Calculated properties

When missing O atom near the interface of amorphous Al$_{2}$O$_{3}$ with amorphous In$_{3}$GaZn$_{2}$O$_{8}$ (a-Al$_{2}$O$_{3}$ side, 4.2 Å from interface 2, site with 3 Al nearest neighbors) is calculated with TASK (remark: one site in one model; one charge is only metastable; the same calculation in HSE06 missed its lab check), the trap energy E$_{T}$ − E$_{V}$ for the +1/0 transition, with respect to the a-In$_{3}$GaZn$_{2}$O$_{8}$ valence band is 2.86 eV.